Computed values

1. CuGa2Te4 in Aem2: r²SCAN calculated band gap 0.00 eV